Computed values

A substitutional Fe atom in diamond cubic Si (spin-polarized, total moment 4 μB at charge state 0 and 5 μB at charge state -1) was studied in r2SCAN (remark: the spin is unsure; such barriers missed their lab check, and real ones can be far lower), where its classical barrier for electron capture at charge state 0 (configuration-coordinate diagram) equals 0.37 eV, its E$_b$ (Marcus), electron capture, q = 0 equals 0.51 eV and its activation barrier for capture of a hole at charge -1, Marcus model equals 0.34 eV.

Within HSE06, a Be atom occupying a Si lattice site in quartz (SiO$_2$) (P3$_2$21) (spin-polarized, total moment 1 μB at charge state -1 and 0 μB at charge state -2) (remark: such barriers missed their lab check, and real ones can be far lower) is found to have a classical barrier for electron capture at charge state -1 (configuration-coordinate diagram) of 0.89 eV and an E$_b$ (Marcus), electron capture, q = -1 of 1.88 eV.

Within r2SCAN, a W atom occupying a Hf lattice site in baddeleyite-type HfO$_2$ (N↑ − N↓ equivalent to 2 μB at q = -2 and 1 μB at q = -3, higher-lying local minimum at q = -3) (remark: one charge is never the lowest (negative U); the same atoms are lower as another defect; one charge would lose its carrier to a band; the carrier changes its orbital on the way; one vibration describes it poorly; such barriers missed their lab check, and real ones can be far lower) is found to have a classical barrier for electron capture at charge state -2 (configuration-coordinate diagram) of 0.62 eV.

A P atom occupying an O lattice site in InGaZnO$_4$ (P2/m) (ordered-cation model, O site with local environment In×3, Zn×1, mean 2.12 Å, N↑ − N↓ equivalent to 1 μB at q = +4 and 0 μB at q = +3) was studied in DD-r2SCAN (remark: it has rearranged away from the named sites; one charge is never the lowest (negative U); an unsure charge correction; one vibration describes it poorly; from an extrapolated curve; such barriers missed their lab check, and real ones can be far lower), where its classical barrier for electron capture at charge state +4 (configuration-coordinate diagram) equals 0.16 eV.

Within r2SCAN, an As atom occupying a Ga lattice site in wurtzite GaN (P6$_3$mc) (spin-polarized, total moment 1 μB at charge state +1 and 0 μB at charge state 0) (remark: one charge is never the lowest (negative U); one vibration describes it poorly; such barriers missed their lab check, and real ones can be far lower) is found to have a classical barrier for electron capture at charge state +1 (configuration-coordinate diagram) of 0.07 eV.

Within HISS, Pt on Si's site in 4H-SiC (P63mc) (on the hexagonal site of Si, net spin 3 μB at charge -1 and 2 μB at charge -2) (remark: from an extrapolated curve; such barriers missed their lab check, and real ones can be far lower) is found to have a classical barrier for electron capture at charge state -1 (configuration-coordinate diagram) of 0.14 eV.

An As atom occupying a Si lattice site in β-Si$_3$N$_4$ (spin-polarized, total moment 1 μB at charge state -4 and 0 μB at charge state -5) was studied in HISS (remark: it has rearranged away from the named sites; one charge is never the lowest (negative U); an unsure charge correction; the carrier changes its orbital on the way; such barriers missed their lab check, and real ones can be far lower), where its classical barrier for electron capture at charge state -4 (configuration-coordinate diagram) equals 0.13 eV and its E$_b$ (Marcus), electron capture, q = -4 equals 0.07 eV.

Within r2SCAN, interstitial H in zinc-blende SiGe (alloy with ordered site occupancy, spin-only moment 0 μ_B at charge state +1, 1 μ_B at charge state 0, higher-energy metastable configuration at charge state 0) (remark: one charge is never the lowest (negative U); from an extrapolated curve; such barriers missed their lab check, and real ones can be far lower) is found to have a classical barrier for electron capture at charge state +1 (configuration-coordinate diagram) of 0.17 eV.

Within DD-r2SCAN, a Zn atom occupying a Si lattice site in sinoite (Si$_2$N$_2$O) (spin-polarized, total moment 1 μB at charge state -1 and 0 μB at charge state -2) (remark: from an extrapolated curve; such barriers missed their lab check, and real ones can be far lower) is found to have a classical hole-capture energy barrier from the crossing of the configuration-coordinate curves, initial charge -2 of 1.01 eV.

Within DD-r2SCAN, Ga on In's site in bixbyite In2O3 (Ia-3) (on the In site with 6 O neighbours at a mean 2.18 Å, net spin 1 μB at charge +1 and 0 μB at charge 0) (remark: such barriers missed their lab check, and real ones can be far lower) is found to have a classical barrier for electron capture at charge state +1 (configuration-coordinate diagram) of 0.34 eV.

C on O's site in beta-Ga2O3 (C2/m) (on the O site with 3 Ga neighbours at a mean 1.91 Å, net spin 1 μB at charge +3 and 0 μB at charge +2, in a metastable form at charge +2) was studied in r2SCAN (remark: it has rearranged away from the named sites; one charge is never the lowest (negative U); a lower electronic state was found; such barriers missed their lab check, and real ones can be far lower), where its classical barrier for electron capture at charge state +3 (configuration-coordinate diagram) equals 0.00 eV and its E$_b$ (Marcus), electron capture, q = +3 equals 0.00 eV.

A Cr atom occupying a Zr lattice site in monoclinic ZrO$_2$ (spin-polarized, total moment 0 μB at charge state +2 and 1 μB at charge state +1) was studied in HISS (remark: the same atoms are lower as another defect; the spin is unsure; a lower electronic state was found; the host also self-traps holes; such barriers missed their lab check, and real ones can be far lower), where its classical hole-capture energy barrier from the crossing of the configuration-coordinate curves, initial charge +1 equals 0.18 eV and its activation barrier for capture of a hole at charge +1, Marcus model equals 0.15 eV.

A Sb atom occupying an Al lattice site in α-Al$_2$O$_3$ (R$\bar{3}$c) (spin-polarized, total moment 1 μB at charge state -1 and 0 μB at charge state -2) was studied in HISS (remark: such barriers missed their lab check, and real ones can be far lower), where its classical barrier for electron capture at charge state -1 (configuration-coordinate diagram) equals 0.01 eV and its E$_b$ (Marcus), electron capture, q = -1 equals 0.01 eV.

Within r2SCAN, a substitutional O atom in diamond-cubic Ge (Fd$\bar{3}$m) (spin-polarized, total moment 0 μB at charge state 0 and 1 μB at charge state -1) (remark: it has rearranged away from the named sites; depends on the cell's size; from an extrapolated curve; such barriers missed their lab check, and real ones can be far lower) is found to have a classical barrier for electron capture at charge state 0 (configuration-coordinate diagram) of 0.16 eV and a classical hole-capture energy barrier from the crossing of the configuration-coordinate curves, initial charge -1 of 0.04 eV.